Simulation summary

- CoFe(11-20) surface [P-6m2], 7.4 Å thick film: EAM (force field) surface energy per unit area 2.0 J/m^2